{"formula": "K2AgAs", "sg": "Cmcm", "xc": "r2SCANh", "calculated smallest valence-to-conduction band separation at the same k-point [eV]": 2.08, "calculated band-gap energy (incl. SOC) [eV]": 1.93, "ρ [g/cm^3]": 3.64, "ΔE vs. competing phases [meV atom⁻¹]": -39}
{"formula": "TiW2 intermetallic", "sg": "P-3m1", "xc": "r²SCAN", "remark": "the magnetic order is undecided", "largest local moment [Bohr magnetons]": 0.31, "saturation magnetization [T]": 0.00, "magnitude of the spin polarisation of the Fermi-level density of states [%]": 0.00, "E(lowest non-FM order) − E(FM) [meV per magnetic atom]": -1}
{"formula": "Ti5NbMn4 intermetallic", "sg": "P4/mmm", "xc": "r²SCAN", "remark": "the magnetic order is undecided", "net spin moment [μ_B/atom]": 0.00}
{"formula": "CoGa15Bi8P8", "sg": "C2", "case": "(010) surface", "xc": "r2SCAN+rVV10", "specific surface energy [J/m^2]": 0.81}
{"formula": "yttrium scandium vanadium oxide Y7ScV8O32", "sg": "I-4", "xc": "r2SCANh", "ρ [g/cm^3]": 4.76, "ΔE vs. competing phases [meV atom⁻¹]": 30}
{"formula": "Sr3Ge2O7", "sg": "I4/mmm", "xc": "HSE", "calculated smallest valence-to-conduction band separation at the same k-point [eV]": 4.04}
{"formula": "Ta16Mg7AsO48", "sg": "Fmmm", "case": "(010) face", "xc": "r²SCAN", "specific surface energy [J/m^2]": 1.17}
{"formula": "yttrium cobalt silicide Y2Co3Si", "sg": "R-3m", "case": "(01-12) face, spin-restricted", "xc": "GGA-PBEsol", "work function Φ [eV]": 3.37}
{"formula": "hafnium oxide Hf3O", "sg": "R-3c", "case": "(0001) face", "xc": "r2SCAN+rVV10", "work function Φ [eV]": 4.38}
{"formula": "Tb2Co2Al intermetallic", "sg": "Immm", "xc": "r²SCAN", "ρ [g/cm^3]": 8.19, "ΔE vs. competing phases [meV atom⁻¹]": 12, "total DOS at the Fermi energy [per eV per atom]": 0.70}
{"formula": "potassium copper selenide KCu2Se2", "sg": "I4/mmm", "xc": "r²SCAN", "Wulff-averaged surface energy [J/m^2]": 0.28, "flatness of the Wulff construction": 1.281, "elongation of the Wulff shape": 1, "formation energy of a 5 nm nanoparticle [eV per atom]": -0.594}
{"formula": "Si4SeS3", "sg": "P-1", "xc": "r2SCAN+D4", "cell volume per atom [Å3/atom]": 20.1}
{"formula": "zirconium manganese antimonide Zr5MnSb2", "sg": "I4/mcm", "xc": "r²SCAN", "modulus of rigidity (G) [GPa]": 60, "E [GPa]": 153}
{"formula": "cubic double perovskite MoCrSr2O6", "xc": "r²SCAN", "ρ [g/cm^3]": 5.83, "ΔE vs. competing phases [meV atom⁻¹]": -13, "E_coh [eV per atom]": 5.75, "total DOS at the Fermi energy [per eV per atom]": 0.21}
{"formula": "LiIn(CO3)2", "sg": "R-3", "xc": "r²SCAN", "formation enthalpy [eV per atom]": -1.75}
{"formula": "RhAg8", "sg": "I4/mmm", "xc": "r²SCAN", "cell volume per atom [Å3/atom]": 16.8}